Computed values

Crystal, System, Method, Breaking Hf–F bond length [Å], Mayer bond order of the breaking Hf–F bond, Breaking H–Cl bond length [Å], Mayer bond order of the breaking H–Cl bond, Hf-Cl distance (forming bond) [Å], Mayer bond order of the forming Hf-Cl bond
transition state for conversion of HfCl3F and HCl into HfCl4 and HF by homogeneous vapor-phase protonolysis, singlet path, ωB97X-D3(BJ), 2.10, 0.56, 1.51, 0.54, 2.62, 0.55